DFT results

1. rearranged form of bare monoclinic HfO2(001), after replacing 2.8 O per nm² by S, A = 1.05 nm² per surface cell: r2SCAN+rVV10 valence band maximum of the slab's upper half relative to vacuum -7.22 eV, lowest empty level of the top half of the slab, measured from vacuum -3.84 eV
2. gaseous WHF4, name: tetrafluorohydridotungsten: ωB97M-V//ωB97X-D3(BJ) (remark: not checked against measurements) vertical ionization potential 9.69 eV, adiabatic ionization energy 9.05 eV, vertical electron affinity (VEA) 1.63 eV, adiabatic electron affinity (AEA) 2.37 eV, anion vertical detachment energy 2.94 eV
3. bare Ir(111), C atom (in C4MoO4; bonded to O and Mo, and to Ir of the surface) of reacted Mo(CO)6 (split into C4MoO4 (on Ir) and 2 × CO (on Ir)), coverage 0.98 per nm²: RPBE ΔSCF on r2SCAN+rVV10 geometries (remark: not checked against measurements; other products may be lower) C 1s core-level shift (work function of the adsorbate-free surface added) with respect to C bound to O and Mo in gaseous molybdenum hexacarbonyl -2.41 eV
4. the gas-phase dissociative ionization e⁻ + SnH2(OH2) → SnH(OH2)⁺ + H + 2 e⁻: CCSD(T)//ωB97X-D3(BJ) (remark: not checked against measurements) 0 K thermochemical threshold energy 8.96 eV
5. the reaction SiF3CH3* → SiF2CH3* + F* on Si-terminated TaSi2(10-12): r2SCAN+rVV10//rev-vdW-DF2 (remark: not checked against measurements) energy change of the surface reaction, each species adsorbed on its own 0.04 eV
6. gaseous AlH(NMe2)2, name: bis(dimethylamido)hydridoaluminium: CCSD(T)//ωB97X-D3(BJ) (remark: not checked against measurements; the ion is at best metastable) adiabatic electron affinity (AEA) -0.19 eV, anion vertical detachment energy 0.77 eV
7. reaction MoOCl4(g) + 2 SiCl4(g) + 7 H2(g) → MoSi2(s) + 12 HCl(g) + H2O(g): ωB97M-V with measured sublimation enthalpies and rev-vdW-DF2's formation energy of the solid (remark: this method missed its lab check) ΔH<sub>rxn</sub>(298 K) 3.42 eV
8. niobium(V) chloride (NbCl<sub>5</sub>) (No. 12): optB88-vdW//rev-vdW-DF2 (remark: not checked against measurements; has imaginary modes) Δ<sub>f</sub>H at T = 298 K, harmonic, referenced to Nb(s) + Cl<sub>2</sub>(g) at p(Cl<sub>2</sub>) = 1 bar -1.509 eV per atom